Calculated properties

We ran r2SCAN on Mg4Pd3Au (10-11) (R-3m) (terminated by half a layer of Au over Mg) and found that its isotropic part of the surface stress tensor (positive for tension) is 1.1 N/m.

We ran r²SCAN+U on InWO4 (001) (P21/c) (terminated by O over O and InW) and found that its isotropic part of the surface stress tensor (positive for tension) is 1.5 N/m.

When the (310) surface of Ti5Se4 (I4/m) (ending in Se over Ti, Se and Ti) is calculated with r2SCAN, the isotropic part of the surface stress tensor (positive for tension) is -0.4 N/m.

When Ca4MnF10 (0001) (R-3m) (terminated by F over Ca, F, F, Ca, F and F) is calculated with r²SCAN+U, the isotropic part of the surface stress tensor (positive for tension) is 1.8 N/m.

When Ti2Te3 (10-10) (R-3) (terminated by Ti2Te3 over Ti2Te3) is calculated with r²SCAN+rVV10, the isotropic part of the surface stress tensor (positive for tension) is -0.1 N/m.

We ran r²SCAN+rVV10 on Sn2Se3 (101) (Pnma) (terminated by Sn over half a layer of Se and Se) and found that its isotropic part of the surface stress tensor (positive for tension) is 0.3 N/m.

We ran r2SCAN on the (001) surface of LaCrSe3 (Pnma) (ending in Se over La) and found that its isotropic part of the surface stress tensor (positive for tension) is 0.3 N/m.

When Sr2TmReO6 (110) (Fm-3m) (terminated by 2 O over Sr2TmReO2) is calculated with r2SCAN, the isotropic part of the surface stress tensor (positive for tension) is 0.7 N/m.

We ran r2SCAN on the (01-11) surface of silver subfluoride (Ag2F) (P-3m1) (ending in Ag2F over Ag2F) and found that its isotropic part of the surface stress tensor (positive for tension) is 1.8 N/m.

When tetragonal InTe (110) (terminated by half a layer of In over Te) is calculated with r²SCAN+rVV10, the isotropic part of the surface stress tensor (positive for tension) is 0.1 N/m.

We ran r²SCAN+rVV10 on Y4SnTe3 (100) (I4/mmm) (terminated by Y4SnTe3 over Y4SnTe3) and found that its isotropic part of the surface stress tensor (positive for tension) is 1.3 N/m.

We ran r2SCAN on the (100) surface of CoAlSi (P21/m) (ending in Si over Al) and found that its isotropic part of the surface stress tensor (positive for tension) is 1.1 N/m.

We ran r2SCAN on HfFeGa5 (112) (P4/mmm) (terminated by 2 Ga over HfFeGa) and found that its isotropic part of the surface stress tensor (positive for tension) is 2.6 N/m.

When LaPd4Sb (110) (Cmmm) (terminated by half a layer of PdSb over Pd) is calculated with r2SCAN, the isotropic part of the surface stress tensor (positive for tension) is 1.6 N/m.

We ran r2SCAN on FeCo3Ga4 (110) (P4/mmm) (terminated by FeCo3Ga4 over FeCo3Ga4) and found that its isotropic part of the surface stress tensor (positive for tension) is 2.6 N/m.

When Y2CrS4 (100) (Pca21) (terminated by S over 2 S) is calculated with r2SCAN, the isotropic part of the surface stress tensor (positive for tension) is 0.5 N/m.

When Tl (110) (Im-3m) (terminated by Tl over Tl) is calculated with r2SCAN, the isotropic part of the surface stress tensor (positive for tension) is 0.9 N/m.

We ran r2SCAN on CuAl2-type Mo2B (001) (terminated by half a layer of B over 2 Mo) and found that its isotropic part of the surface stress tensor (positive for tension) is 2.2 N/m.

When the (10-12) surface of SrAgAs (P63/mmc) (ending in AgAs over 2 Sr) is calculated with r2SCAN, the isotropic part of the surface stress tensor (positive for tension) is 0.0 N/m.

When the (10-11) surface of SrCa2Ag2Al7 (R-3m) (ending in half a plane of Sr over Al) is calculated with r2SCAN, the isotropic part of the surface stress tensor (positive for tension) is 1.0 N/m.

We ran r2SCAN on the (100) surface of Ni3O4 (Fd-3m) (ending in half a plane of Ni over Ni2O4) and found that its isotropic part of the surface stress tensor (positive for tension) is 0.0 N/m.

When the (111) surface of UP2S7 (Fddd) (ending in 2 S over S) is calculated with r²SCAN+rVV10, the isotropic part of the surface stress tensor (positive for tension) is -0.2 N/m.

When Sc7Te (010) (Cmcm) (terminated by 2 Sc over Sc) is calculated with r2SCAN, the isotropic part of the surface stress tensor (positive for tension) is 0.6 N/m.

We ran r2SCAN on the (110) surface of Y3Pd5 (Cmcm) (ending in half a plane of Pd over Y) and found that its isotropic part of the surface stress tensor (positive for tension) is 0.9 N/m.

We ran r2SCAN on Heusler YAu2In (110) (terminated by YAu2In over YAu2In) and found that its isotropic part of the surface stress tensor (positive for tension) is 2.0 N/m.

When the (110) surface of Tm2Ni2Sn (P4/mbm) (ending in half a plane of Sn over Tm) is calculated with r2SCAN, the isotropic part of the surface stress tensor (positive for tension) is 1.2 N/m.

When C10H12Br4N2Pb (110) (C2/m) (terminated by PbBr2 over 2 H) is calculated with r²SCAN+rVV10, the isotropic part of the surface stress tensor (positive for tension) is -0.1 N/m.

When the (10-10) surface of ZnPtAsO6 (P-31c) (ending in AsO2 (out of PtAsO2) over 2 O, Pt (out of PtAsO2) and 2 O) is calculated with r2SCAN, the isotropic part of the surface stress tensor (positive for tension) is -1.1 N/m.

When AgCd2AlSe4 (001) (I-42m) (terminated by half a layer of Cd over 2 Se) is calculated with r²SCAN+rVV10, the isotropic part of the surface stress tensor (positive for tension) is 0.2 N/m.

We ran r2SCAN on IrP3O9 (01-1) (P-1) (terminated by O over P) and found that its isotropic part of the surface stress tensor (positive for tension) is 0.2 N/m.

We ran r²SCAN+rVV10 on LaCuSb2 (100) (P4/nmm) (terminated by LaCuSb2 over LaCuSb2) and found that its isotropic part of the surface stress tensor (positive for tension) is 0.5 N/m.

We ran r²SCAN+rVV10 on the (011) surface of BiPS4 (Ibca) (ending in 2 S over BiS3) and found that its isotropic part of the surface stress tensor (positive for tension) is 0.2 N/m.